According to DFT (PBEsol), the band of the O-H stretch of OH bonded to Si (the lower in wavenumber of 2 such; 2 modes per cell) at the reacting site after the step O-HfCl3* + Me2NNH2 → O-HfCl2(NHNMe2)* + HCl (earlier: HfCl4 binds at O-H and loses Cl as HCl) on α-cristobalite SiO2(101) with 4.9 single silanols per nm² (1.6 nm² cell) (remark: not checked against measurements; the product may have lower forms; rough, from few k-points) has an infrared intensity (per cell, summed over both in-plane directions) of 480 km/mol.